DFT results

Task: estimate the r²SCAN+rVV10 result for the (100) surface plane of AgIrTe4 (P2/m).
Answer: surface formation energy 0.46 J/m^2

Q: What does r²SCAN+U+rVV10 give for the (001) surface of Cu2VO3(AsO4) (Cm) (remark: may be polar)?
A: The surface formation energy is 0.85 J/m^2.

Task: estimate the DFT-r2SCAN result for the (10-10) surface plane of Sr3Ta6Si4O26 (P-62m).
Answer: surface formation energy 1.16 J/m^2

Q: What does DFT-r2SCAN give for the (21-31) surface plane of La2Au17 (R-3m)?
A: The surface formation energy is 0.86 J/m^2.

Q: What does DFT-r2SCAN give for the (010) surface plane of SrPbGeO4 (P2_12_12_1)?
A: The surface formation energy is 0.60 J/m^2.

Q: What does DFT-r2SCAN give for the (001) surface plane of BaAuO2 (C2/m)?
A: The surface formation energy is 0.68 J/m^2.

Q: What does r²SCAN+rVV10 give for the (21-30) surface plane of NiAs-type platinum monobismuthide (P6_3/mmc)?
A: The surface formation energy is 0.95 J/m^2.

Task: estimate the DFT-r2SCAN result for the (13-1) surface of Ba8Ga8O19 (C2/m).
Answer: surface formation energy 0.74 J/m^2